Computed values

compound & case & method & remark & Ir 4f7/2 binding energy (referenced to the Fermi level, calibrated to one measured line) [eV] & Ir 4f7/2 BE shift from the substrate signal [eV] \\
\hline
Ir(111) slab with a p(2×2) array of O adatoms in threefold fcc positions (¼ monolayer) & surface Ir atom (bonded to H and 9 Ir; 1.2 Å below the adsorbate-free surface's top heavy atom; one of 3 alike) beside intact adsorbed Al(NMe2)3, coverage = 0.98/nm2 & PBEsol ΔSCF on r²SCAN+rVV10 geometries & its lab check passed, but had no case like this & 60.35 & -0.45 \\